Simulation summary

GGA-PBEsol predicts that SnGe5Se5Te (space group P2/m) (under 3 GPa) has an average volume per atom of 22 Å3/atom.
rev-vdW-DF2 predicts that Mg2ZnO3 (space group P21/m) (remark: doubtful: it relaxed to a cell whose proportions differ from the given one's by over 8%) has an average volume per atom of 11 Å3/atom.